Simulation summary

Ge1 Pt3 Si2 Ti1 Zr2 in Imm2, #44 was studied in DFT-PBEsol, where its bulk modulus equals 167 GPa.